N_S defect in freestanding single-layer 2H-MoS$_{2}$ at +4% biaxial strain
functional: HSE
remark: such values missed their lab check
(+/0) charge transition level above the VBM: -0.09 eV
(+/0) charge transition level below the CBM: 1.38 eV
vacuum-referenced (+1/0) charge transition level: -6.25 eV
(0/−) charge transition level above the VBM: 0.87 eV
(0/−) charge transition level below the CBM: 0.41 eV
vacuum-referenced (0/-1) charge transition level: -5.28 eV

beta-Si$_{3}$N$_{4}$ [P6$_{3}$/m], B incorporated on the Si sublattice neighboring P incorporated on the Si sublattice, most stable geometry for each charge state
functional: HSE
remark: the pair may not be bound; its two charges lie on unlike sites or axes; not checked against measurements
(0/2−) charge transition level above the VBM: 4.42 eV
dε(0/-2)/dP, referenced to the VBM: 17 meV/GPa
shift per unit pressure of the (0/-2) trap depth measured from the conduction band edge, E$_{C}$ − E$_{T}$: -4 meV/GPa

ZnInGaO$_{4}$ [R3m], Fe interstitial
functional: HSE
remark: a lower state may be missing; the guest may have taken a host atom's site; less sure for a partly filled d or f shell; the host's gap may be too narrow; this method missed its lab check
(3+/2+) charge transition level above the VBM: 1.94 eV
(3+/2+) charge transition level below the CBM: 1.09 eV

GaN, gallium–nitrogen divacancy, total magnetic moment 0 μB for q = 0 and 1 μB for q = -1
functional: DD-r2SCAN
(0/−) charge transition level above the VBM: 1.71 eV
(0/−) charge transition level below the CBM: 1.98 eV

Ge on In's site beside a vacancy of Se in free-standing monolayer InSe
functional: r2SCAN+rVV10+SOC
remark: such values missed their lab check
(2+/+) charge transition level above the VBM: -0.72 eV
(2+/+) charge transition level below the CBM: 2.77 eV
vacuum-referenced (+2/+1) charge transition level: -6.96 eV
(+/0) charge transition level above the VBM: 0.75 eV
(+/0) charge transition level below the CBM: 1.30 eV
vacuum-referenced (+1/0) charge transition level: -5.49 eV

vanadium on Zr's site in free-standing monolayer 1T-ZrS2
functional: r2SCAN+rVV10+SOC
remark: such values missed their lab check
(2+/0) charge transition level above the VBM: -0.19 eV
(2+/0) charge transition level below the CBM: 1.68 eV
vacuum-referenced (+2/0) charge transition level: -6.95 eV

baddeleyite-type HfO$_{2}$, B interstitial, M$_{tot}$ = 0 μ_B at q = +3, M$_{tot}$ = 1 μ_B at q = +2, metastable state at q = +2
functional: r²SCAN
remark: one charge is never the lowest (negative U); this method missed its lab check
(3+/2+) charge transition level above the VBM: 4.17 eV
(3+/2+) charge transition level below the CBM: 0.41 eV

Al$_{7}$BN$_{8}$ [Cm], Ru incorporated on the B sublattice, chemically ordered alloy
functional: r2SCAN with HSE06 band edges
remark: less sure for a partly filled d or f shell; the host's gap may be too narrow
(2+/+) charge transition level above the VBM: 0.90 eV
(2+/+) charge transition level below the CBM: 4.18 eV
(+/0) charge transition level above the VBM: 2.42 eV
(+/0) charge transition level below the CBM: 2.66 eV
(0/−) charge transition level above the VBM: 3.06 eV
(0/−) charge transition level below the CBM: 2.03 eV

4H-SiC [P6$_{3}$mc], Pt incorporated on the Si sublattice, most stable geometry for each charge state
functional: r²SCAN
remark: the spin is unsure; not checked against measurements
(0/−) charge transition level above the VBM: 1.44 eV
dε(0/-1)/dP, referenced to the VBM: 6 meV/GPa
shift per unit pressure of the (0/-1) trap depth measured from the conduction band edge, E$_{C}$ − E$_{T}$: -3 meV/GPa

bromellite (BeO), Sb incorporated on the Be sublattice
functional: G₀W₀@r2SCAN + r2SCAN relaxation energies
remark: the host's gap may be too narrow; not converged with the cell's size; not checked against measurements
(+/0) charge transition level above the VBM: 6.84 eV
(0/−) charge transition level above the VBM: 7.37 eV
(−/2−) charge transition level above the VBM: 8.46 eV

zinc-blende AlAs [F-43m], interstitial O
functional: DD-RSH-CAM
remark: a lower state may be missing; this method missed its lab check
(0/2−) charge transition level above the VBM: 1.22 eV
(0/2−) charge transition level below the CBM: 1.02 eV

Ru on W's site in free-standing monolayer 2H-WS2
functional: rev-vdW-DF2
remark: such values missed their lab check
(0/−) charge transition level above the VBM: 1.88 eV
(0/−) charge transition level below the CBM: -0.01 eV
vacuum-referenced (0/-1) charge transition level: -4.05 eV

quartz (SiO$_{2}$) [P3$_{2}$21], Si self-interstitial, M$_{tot}$ = 0 μ_B at q = +4, M$_{tot}$ = 1 μ_B at q = +3, metastable state at q = +4
functional: r²SCAN
remark: one charge is never the lowest (negative U); an unsure charge correction; this method missed its lab check
(4+/3+) charge transition level above the VBM: 0.47 eV
(4+/3+) charge transition level below the CBM: 6.14 eV

ordered Hf$_{0.5}$Zr$_{0.5}$O$_{2}$ [Cmmm], Gd incorporated on the Hf sublattice
functional: DD-RSH-CAM
remark: a lower state may be missing; the carriers may be the host's own; a charge may not be stable; this method missed its lab check; 4f levels left out
(+/0) charge transition level above the VBM: 0.82 eV
(+/0) charge transition level below the CBM: 5.63 eV

AlN, C incorporated on the N sublattice neighboring a H interstitial, most stable geometry for each charge state
functional: HSE
remark: not checked against measurements
(+/0) charge transition level above the VBM: 0.50 eV
dε(+1/0)/dP, referenced to the VBM: -5 meV/GPa
shift per unit pressure of the (+1/0) trap depth measured from the conduction band edge, E$_{C}$ − E$_{T}$: 48 meV/GPa

monoclinic ZrO$_{2}$, Ru incorporated on the Zr sublattice, most stable geometry for each charge state
functional: DD-r2SCAN
remark: not checked against measurements
(0/−) charge transition level above the VBM: 3.17 eV
dε(0/-1)/dP, referenced to the VBM: 17 meV/GPa
shift per unit pressure of the (0/-1) trap depth measured from the conduction band edge, E$_{C}$ − E$_{T}$: -15 meV/GPa